Simulation summary

When the (110) surface of Hf4MnRh3 [P4/mmm] (6.8 Å film) is calculated with MACE-MPA-0 (machine-learned potential), the specific surface energy is 1.62 J m⁻².

When the (100) Pb$_4$CdS$_5$ surface [Immm] (8.2 Å thin film) is calculated with r2SCAN+SOC (remark: doubtful: it includes the strain energy of another functional's geometry), the specific surface energy is 0.31 J m⁻².

We ran PET-OMat-S (machine-learned potential) on the (010) ordered CdS$_{0.2}$Se$_{0.2}$Te$_{0.6}$ surface [Cm] (4.4 Å thin film) and found that its specific surface energy is 0.17 J m⁻².

When the (010) Sc$_4$N$_2$Se$_3$ surface [C2/m] (3.7 Å thin film) is calculated with HSE06, the specific surface energy is 0.72 J m⁻².

We ran rMS-RPBEl on the (110) Rh$_2$CoAl surface [Fm$\bar{3}$m] (4.2 Å thin film) (remark: doubtful: it includes the strain energy of another functional's geometry) and found that its specific surface energy is 2.06 J m⁻².

We ran HSE06 on the (010) surface of Mg2Zn2S3Te [Cm] (10.0 Å film) and found that its specific surface energy is 0.36 J m⁻².

When the (010) RbVCl$_6$ surface [C2/m] (6.9 Å thin film) is calculated with PBEsol, the specific surface energy is 0.04 J m⁻².

We ran r²SCAN on the (001) surface plane of potassium gold chloride (KAuCl4) [P21/c] (12.0-Å-thick slab) and found that its specific surface energy is 0.13 J m⁻².

We ran HSE12s on the (11$\bar{2}$0) Mg$_6$Pd$_2$Cu surface [P$\bar{3}$m1] (4.6 Å thin film) (remark: doubtful: it includes the strain energy of another functional's geometry) and found that its specific surface energy is 0.79 J m⁻².

When the (100) AuAg$_2$In surface [I$\bar{4}$m2] (8.3 Å thin film) is calculated with WC (remark: doubtful: it includes the strain energy of another functional's geometry), the specific surface energy is 1.12 J m⁻².

We ran MACE-MPA-0 (machine-learned potential) on the (11$\bar{2}$0) PtCuAl surface [P$\bar{3}$m1] (6.4 Å thin film) and found that its specific surface energy is 1.17 J m⁻².

When the (100) Mg$_2$InBi surface [Pmmn] (10.5 Å thin film) is calculated with LDA (remark: doubtful: it includes the strain energy of another functional's geometry), the specific surface energy is 0.48 J m⁻².

We ran HSE06 on the (0001) surface of Co [P6/mmm] (4.0 Å film) (remark: doubtful: it includes the strain energy of another functional's geometry) and found that its specific surface energy is 1.72 J m⁻². Experiment gives Co (Fm-3m) a mean surface energy of 1.95 J/m² (solid-vapour, near melting point).

We ran r2SCAN+SOC on the (110) Mg$_4$AgIn$_5$ surface [P4/mmm] (4.5 Å thin film) (remark: doubtful: it includes the strain energy of another functional's geometry) and found that its specific surface energy is 0.65 J m⁻².

When the (11$\bar{2}$0) KPtO$_6$I surface [P312] (5.2 Å thin film) is calculated with r2SCAN+D3(BJ)-ATM, the specific surface energy is 1.00 J m⁻².

We ran MACE-MPA-0 (machine-learned potential) on the (100) surface of AgSbS2 [P4mm] (8.2 Å film) and found that its specific surface energy is 0.16 J m⁻².

We ran r²SCAN on the (110) NbPt$_4$Pd$_2$ surface [C2/m] (10.7 Å thin film) and found that its specific surface energy is 2.04 J m⁻².

We ran PBEsol on the (0001) Ru$_3$Co$_2$Ni$_2$ surface [R$\bar{3}$m] (14.3 Å thin film) and found that its specific surface energy is 2.37 J m⁻².

We ran r2SCAN+SOC on the (100) Sc$_2$Pd$_2$Sn surface [P4/mbm] (7.5 Å thin film) (remark: doubtful: it includes the strain energy of another functional's geometry) and found that its specific surface energy is 1.44 J m⁻².

When the (100) CoPSe surface [P2$_1$/c] (11.1 Å thin film) is calculated with PBEsol, the specific surface energy is 0.71 J m⁻².

When the (110) surface of Nb3V [Fm-3m] (9.1 Å film) is calculated with PBEsol, the specific surface energy is 2.35 J m⁻².

We ran r²SCAN on the (11$\bar{2}$0) LaNiSi$_2$ surface [R$\bar{3}$m] (3.9 Å thin film) and found that its specific surface energy is 1.38 J m⁻².

When the (11-20) surface of BaRhPd2Ga4 [R-3m] (6.4 Å film) is calculated with HSE06 (remark: doubtful: it includes the strain energy of another functional's geometry), the specific surface energy is 0.91 J m⁻².

We ran HSEsol on the (001) La$_2$Pd$_2$Au$_3$ surface [C2/m] (6.7 Å thin film) (remark: doubtful: it includes the strain energy of another functional's geometry) and found that its specific surface energy is 1.34 J m⁻².